At the GLLB-SC level, Rb4Te3Se (space group Pm) shows a CBM effective mass of 1.03 m_e.

At the WC level, tetragonal Al2Te3 (space group I41md) shows a CBM effective mass of 0.36 m_e.

According to DFT-PBEsol, trigonal ordered MgBe2Se1.5Te1.5 (space group P3m1) (on the lattice of Cd2Be4Se3Te3) (remark: doubtful: two programs disagree under PBEsol) has a CBM effective mass of 0.23 m_e.

According to HSE06+D3(BJ), triclinic C4H20Cl6Ir2O6 (space group P-1) (+1.6% biaxial strain in the (001) plane) (remark: doubtful) has a CBM effective mass of 3.78 m_e.

According to DFT-PBEsol, tetragonal HfSiO4 (space group I41/amd) (remark: doubtful) has a CBM effective mass of 3.03 m_e.

According to r²SCAN+D4, monoclinic C10H10Cl6IN2P (space group C2/m) has a CBM effective mass of 1.22 m_e.

At the hybrid DFT (HSE06) level, NaAgTlPO4 (space group I-4) shows a CBM effective mass of 0.61 m_e.

At the DFT-PBEsol level, CuC2N3 (space group Pnma) (at 8 GPa) (remark: doubtful) shows a CBM effective mass of 0.79 m_e.

According to DFT-PBEsol, monoclinic Pb3Ca2O8 (space group C2/m) has a CBM effective mass of 0.34 m_e.

According to rVV10, CH4N2S (space group P21/c) (at 8 GPa) (remark: doubtful: two programs disagree under rVV10) has a CBM effective mass of 0.99 m_e.

At the r²SCAN+rVV10 level, triclinic C18H4F4N4S4 (space group P-1) (at 1.5 GPa) (remark: doubtful) shows a CBM effective mass of 1.56 m_e.

At the DFT (r2SCAN) level, monoclinic ordered Pb2SnS1.5Se1.5 (space group Cm) shows a CBM effective mass of 0.16 m_e.

At the DFT-PBEsol level, tetragonal GaLaSrO4 (space group I4mm) (on the lattice of SrLaAlO4) shows a CBM effective mass of 0.62 m_e.

At the LDA+U level, triclinic C10H10FeN4O10 (space group P-1) (at 3 GPa) shows a CBM effective mass of 2.09 m_e.

At the HISS level, Tl2FeSe2 (space group Ibam) (remark: not the ground state) shows a CBM effective mass of 1.23 m_e.

According to DFT (r2SCAN), monoclinic In2Sc2N3F3 (space group C2) has a CBM effective mass of 0.40 m_e.